DFT results

compound; system; method; remark; reactive adsorption energy from the gas (negative if exothermic) [eV]
XeF2(ads) on a-SiO2, OH site density 4.1 /nm²; coverage 0.69 per nm², reacted: split into XeF (on O) and F (on Si), 1 Xe-F bond opened; rev-vdW-DF2//r2SCAN+rVV10; "the same calculation in r2SCAN+rVV10 missed its lab check; one small patch, and a learned potential made the glass; the surface is metastable, as it has a lower form; other products may be lower"; -1.00
Si(OEt)4 adsorbed on bare Si(100), with buckled dimers (p(2×2)); coverage 0.85 per nm², reacted: split into SiC6H15O3 (on Si) and C2H5O (on Si), 1 Si-O and 1 C-H bonds opened and 1 Si-H bond formed; r2SCAN+rVV10; "this method missed its lab check; other products may be lower"; -2.34
AlH3(NEtMe2) adsorbed on bare Cu(111); coverage 1.14 per nm², reacted: split into AlC4H13N (on Cu) and H (on Cu), 1 Al-H bond opened; r2SCAN+rVV10; "this method missed its lab check; other products may be lower"; -2.15
SiMe3(OMe) adsorbed on W(110), with half a layer of O in threefold hollows (2×1); coverage 0.88 per nm², reacted: split into SiC3H9 (on O) and CH3O (on W), 1 Si-O bond opened; r2SCAN+rVV10; "not checked against measurements; other products may be lower"; -1.56
F2 adsorbed on bare θ-TaN(0001), ending in Ta; coverage 1.12 per nm², reacted: split into 2 × F (on Ta), 1 F-F bond opened; rev-vdW-DF2; "the same calculation in r2SCAN+rVV10 missed its lab check; the surface is metastable, as it has a lower form"; -9.77
AlMe3 adsorbed on bare β-Si3N4(0001); coverage 0.67 per nm², reacted: split into Al (on N) and 3 × CH3 (on Si), 3 Al-C bonds opened; rev-vdW-DF2//r2SCAN+rVV10; "not checked against measurements; counts from the monomer, though the vapour can be largely dimers; the surface is metastable, as it has a lower form; other products may be lower"; -7.57
F2 on chlorinated monoclinic HfO2(-111) with 2.3 terminal and 6.9 bridging Cl per nm²; coverage 0.76 per nm², reacted: split into 2 × F (on Hf), 1 F-F bond opened; HSE06-D3//r2SCAN+rVV10; "not checked against measurements; other products may be lower"; -4.62
adsorbed TiCl4 on clean RuAl(110); coverage 1.00 per nm², reacted: split into TiCl3 (on Al and Ru) and Cl (on Al and Ru), 1 Ti-Cl bond opened; vdW-DF2; "the same calculation in r2SCAN+rVV10 missed its lab check; other products may be lower"; -1.67
SiCl4 on bare La2O3(0001) in its hexagonal polymorph; coverage 0.83 per nm², reacted: split into SiCl3 (on La and O) and Cl (on La), 1 Si-Cl bond opened; r2SCAN+rVV10; "not checked against measurements; other products may be lower"; -2.82
HCl adsorbed on bare Ta(110); coverage 0.81 per nm², reacted: split into Cl (on Ta) and H (on Ta), 1 Cl-H bond opened; RPBE; "the same calculation in r2SCAN+rVV10 missed its lab check; other products may be lower"; -2.96
H2 adsorbed on bare AlN(10-10); coverage 1.08 per nm², reacted: split into H (on N) and H (on Al), 1 H-H bond opened; HSE06-D3//r2SCAN+rVV10; "not checked against measurements; other products may be lower"; -1.46
SiH3(NiPr2) adsorbed on bare amorphous InGaZnO4; coverage 0.86 per nm², reacted: split into SiC6H16N (on Ga and O) and H (on Zn), 1 Si-H bond opened; ωB97M-V//r2SCAN+rVV10; "not checked against measurements; one small patch, and a learned potential made the glass; other products may be lower"; -3.16
SiH2(NEt2)2 adsorbed on Ru(0001), with a quarter layer of O in hcp hollows (2×2); coverage 0.57 per nm², reacted: split into SiC8H20N2 (on O and Ru) and 2 × H (on Ru), 2 Si-H bonds opened; rev-vdW-DF2; "not checked against measurements; other products may be lower"; -3.01
SiH2(NEt2)2 adsorbed on hydroxylated anatase TiO2(001), with 4.7 terminal OH per nm²; coverage 0.39 per nm², reacted: its Si on 1 O, rearranged, and in the adsorbate 1 Si-H bond opened and 1 N-H bond formed, and in the surface 1 O-H bond opened and 1 O-H bond formed; rev-vdW-DF2//r2SCAN+rVV10; "not checked against measurements; electrons probably enter the slab's conduction band, so it's sensitive to the cell and method; the real surface's reconstruction is left out; other products may be lower"; -1.78
HCl/β-Ga2O3(010) adsorption system, bare surface; coverage 0.73 per nm², reacted: split into Cl (on Ga) and H (on O), 1 Cl-H bond opened; r2SCAN+rVV10; "not checked against measurements; the surface is metastable, as it has a lower form; other products may be lower"; -2.92
GaEt3 adsorbed on hydroxylated bixbyite In2O3(111), with 3.4 bridging OH per nm²; coverage 0.56 per nm², reacted: split into GaC4H10 (on O) and C2H5 (on O), 1 Ga-C bond opened; r2SCAN+rVV10; "not checked against measurements; electrons probably enter the slab's conduction band, so it's sensitive to the cell and method; other products may be lower"; -1.67
AlCl3 over fluorinated rutile SnO2(110) bearing F at 4.7 nm⁻² in terminal and 4.7 nm⁻² in bridging sites; coverage 0.78 per nm², reacted: split into AlFCl2 (with F from the surface, on F) and Cl (on Sn), 1 Al-Cl bond opened; r2SCAN+rVV10; "not checked against measurements; depends on the slab's thickness; counts from the monomer, though the vapour can be largely dimers; other products may be lower"; -1.91
atomic O adsorbed on GaN(0001), with H on three in four of the top Ga atoms; coverage 0.95 per nm², reacted: OH (with H from the surface, on Ga); ωB97M-V//r2SCAN+rVV10; "not checked against measurements; the slab has an unscreened polarization field; other products may be lower"; -5.73
NF3 adsorbed on bare NiAl(110); coverage 1.08 per nm², reacted: split into N (on Al and Ni) and 3 × F (on Al), 3 F-N bonds opened; rev-vdW-DF2; "the same calculation in r2SCAN+rVV10 missed its lab check; other products may be lower"; -10.27
ZnMe2 adsorbed on bare CoSi2(111), ending in a Si-Co-Si trilayer; coverage 0.91 per nm², reacted: split into ZnCH3 (on Co) and CH3 (on Si), 1 Zn-C bond opened; r2SCAN+rVV10; "not checked against measurements; other products may be lower"; -2.43
InCl3 on 2×1-reconstructed Si0.5Ge0.5(100) with both atoms of each dimer capped by one H; coverage 0.82 per nm², reacted: its In on 1 Ge, 1 of its Cl on 1 Si, inserted into a surface bond, and in the surface 1 Ge-Si bond opened; r2SCAN+rVV10; "not checked against measurements; one random arrangement of the alloy; counts from the monomer, though the vapour can be largely dimers; other products may be lower"; -1.14
MoOCl4 adsorbed on the clean Co(0001) surface; coverage 1.19 per nm², reacted: split into MoOCl2 (on Co) and 2 × Cl (on Co), 2 Mo-Cl bonds opened; rev-vdW-DF2; "the same calculation in r2SCAN+rVV10 missed its lab check; other products may be lower"; -4.34
WCl6 on bare alpha-Al2O3(0001); coverage 0.73 per nm², reacted: split into WOCl5 (with O from the surface, on Al) and Cl (on Al), 1 W-Cl bond opened; HSE06-D3//r2SCAN+rVV10; "not checked against measurements; other products may be lower"; -3.54
HCl adsorbed on bare tetragonal SrTiO3(001), TiO2-ended; coverage 0.83 per nm², reacted: split into Cl (on Ti) and H (on O), 1 Cl-H bond opened; r2SCAN+rVV10; "not checked against measurements; the real surface's reconstruction is left out; other products may be lower"; -1.91